Calculated properties

Q: What does r²SCAN+rVV10 give for a surface Ru atom (bonded to 9 Ru, and to Nb of the adsorbate; 0.1 Å below the adsorbate-free surface's top heavy atom) beside intact adsorbed NbCl5 on clean (0001) surface of ruthenium (surface coverage 0.99 nm⁻²)?
A: The shortest bond length Ru-Ru is 2.54 Å, the longest bond length Ru-Ru is 2.76 Å and the bond length Ru-Nb (to the adsorbate) is 2.47 Å.